Simulation summary

According to PET-MAD (a learned potential), Pb hopping along Si⁰-Ge(for Si²⁺)-O at a rough Si(001)/SiO2 interface (entry 3: Si-Si 2.34 Å, Si-O-Si 128°) at +2.5% strain has a ΔE of the hop of -1.82 eV.
At the PET-MAD (a learned potential, grain ang: 16, relaxed ang: 11) level, a Σ5(210) grain boundary in Cu with C in hole 1 and C in hole 2 shows a grain boundary segregation energy per defect of -1.12 eV, an EGB of -1.53 J m⁻² and an excess volume of 1.18 Å.